First-principles data

[r2SCAN] Ta3Fe2Si in P-1, no. 2: heat of formation = -0.35 eV atom⁻¹
[r2SCAN] ZrOsB4 in Pbam, no. 55: heat of formation = -0.57 eV atom⁻¹
[r2SCAN] Na2W4O13 in P-1, no. 2: heat of formation = -2.27 eV atom⁻¹
[r2SCAN] Be2CON2 in Pmn2_1, no. 31: heat of formation = -1.37 eV atom⁻¹
[r2SCAN] BeWN2 in P6_3mc, no. 186: heat of formation = -0.91 eV atom⁻¹
[r2SCAN] NiSi9 in P-3: heat of formation = 0.02 eV atom⁻¹
[r2SCAN] Y4MgFe in F-43m, no. 216: heat of formation = 0.04 eV atom⁻¹
[r2SCAN] Li3NbO3 in Pmn2_1, no. 31: heat of formation = -2.29 eV atom⁻¹
[r²SCAN+rVV10] SiTeSe in P-1, no. 2: heat of formation = -0.29 eV atom⁻¹
[r²SCAN+rVV10] ZnAl2SnO6 in Pc, no. 7: heat of formation = -2.58 eV atom⁻¹
[r2SCAN] Li4FeNbSi2O9(O2) in Pm, no. 6: heat of formation = -2.38 eV atom⁻¹
[r²SCAN+rVV10] InSbSe3 in P2_1/m, no. 11: heat of formation = -0.48 eV atom⁻¹
[r²SCAN+rVV10] Cu5TeS4 in I-4: heat of formation = -0.23 eV atom⁻¹
[r2SCAN] La2CuSiN4 in P1: heat of formation = -1.14 eV atom⁻¹
[r²SCAN+rVV10] WOSe in Imm2, no. 44: heat of formation = -1.27 eV atom⁻¹
[r²SCAN+rVV10] AuGaTiS4 in P2_1/c, no. 14: heat of formation = -0.93 eV atom⁻¹
[r²SCAN+rVV10] Cu2Se3 in Cmc2_1, no. 36: heat of formation = -0.15 eV atom⁻¹
[HSE06] LaRhO3 in Pnma: heat of formation = -2.31 eV atom⁻¹
[r2SCAN] LaHfNbO5 in Pca2_1, no. 29: heat of formation = -3.44 eV atom⁻¹
[r2SCAN] Nb2PdSn2 in I4/mmm, no. 139: heat of formation = -0.19 eV atom⁻¹
[r2SCAN] PrAsSe in P4/nmm, no. 129: heat of formation = -1.66 eV atom⁻¹
[r²SCAN+U] Mo19O48 in P1, no. 1: heat of formation = -1.92 eV atom⁻¹
[r²SCAN+rVV10] MgNb2RuSe6 in P2/m, no. 10: heat of formation = -0.92 eV atom⁻¹
[r²SCAN+rVV10] SiCO4 in I-4m2, no. 119: heat of formation = -2.01 eV atom⁻¹